First-principles data

When hafnium zirconium phosphide (HfZr3P2) [I4mm, #107] is calculated with WC (remark: doubtful: it includes the strain energy of another functional's geometry), the heat of formation is -1.07 eV per atom.

We ran WC on Al2Sc6CO [Fm-3m, #225] and found that its heat of formation is -1.13 eV per atom.

We ran DFT (r2SCAN) on gallium thallium fluoride (GaTlF6) [R-3, #148] and found that its heat of formation is -2.44 eV per atom.

We ran DFT (LDA) on Al4PAsSb2 [P-4m2, #115] and found that its heat of formation is -0.33 eV per atom.

We ran DFT-PBEsol on SnGeHgO2Cl2 [Cm, #8] and found that its heat of formation is -0.92 eV per atom.

When the Co-Cu-Al compound CoCu2Al3 [C2/m, #12] is calculated with DFT (r2SCAN), the heat of formation is -0.32 eV per atom.

When the Hf-Zr-Pd-Ag compound HfZrPd3Ag [Imm2, #44] is calculated with r2SCAN+SOC, the heat of formation is -0.67 eV per atom.

We ran DFT-PBEsol on AlTlPAs [R3m, #160] and found that its heat of formation is -0.11 eV per atom.

When RuPdCaSiGe [C2221, #20] is calculated with AM05 (remark: doubtful: it includes the strain energy of another functional's geometry), the heat of formation is -0.71 eV per atom.

We ran SevenNet-l3i5 (machine-learned potential) on Ca2RbO6I [R-3, #148] and found that its heat of formation is -1.75 eV per atom.

When strontium copper silver phosphide (Sr2CuAgP2) [P-6m2, #187] is calculated with DFT (LDA) (remark: doubtful: it includes the strain energy of another functional's geometry), the heat of formation is -0.81 eV per atom.

We ran DFT (r2SCAN) on Sr3HfTi2Pt6 [Cmmm] and found that its heat of formation is -0.90 eV per atom.

When potassium magnesium phosphide (KMg4P3) [R-3m, #166] is calculated with DFT-PBEsol, the heat of formation is -0.64 eV per atom.

When indium aluminum telluride (InAlTe3) [P21/m, #11] is calculated with SOGGA, the heat of formation is -0.23 eV per atom.

We ran DFT-PBEsol on the Pt-Pd compound Pt7Pd [Fm-3m, #225] and found that its heat of formation is -0.02 eV per atom.

We ran MS1 on Ga3B2P5 [Imm2, #44] and found that its heat of formation is -0.30 eV per atom.